Calculations on the strontium–chlorine complex (Sr(Zr)–Cl(O)) in m-O2Zr (charge -2, spin 1/2, on the O site with 3 Zr at a mean 2.09 Å, about C1 symmetry, nucleus: Zr with 7 O at 2.05 to 2.27 Å, 5.57 Å from the atom with the most spin) with r2SCAN on HSE06 geometries (remark: not checked against measurements) yield a quadrupole interaction constant eQV_zz/h for zirconium-91 of -25.6 MHz. With r2SCAN on HSE06 geometries, we obtain for the hydrogen–lanthanum complex (H(i)–La(Hf)) in ordered Hf0.5Zr0.5O2 in Pc (polar orthorhombic phase, Hf and Zr in alternate (001) planes, charge +1, spin 1/2, about C1 symmetry, nucleus: Zr with 7 O at 2.02 to 2.30 Å, 4.01 Å from the atom with the most spin) (remark: a lower, rearranged state exists) a quadrupole interaction constant eQV_zz/h for zirconium-91 of 24.8 MHz and a Voronoi spin population of the atom of 0.007 electrons.